Calculations on ordered Ge0.75Si0.25 in P-4m2, tetragonal ((001) biaxial strain, ε = +3%) with MS2 yield an elastic strain energy of 17.20 meV per atom and an average of the two in-plane principal stresses (tension taken as positive) of 4.108 GPa.